DFT results

Calculations on rhombohedral Sc4ZrN4 (R-3m) with DFT-r2SCAN yield a volume of 13 Å³ per atom.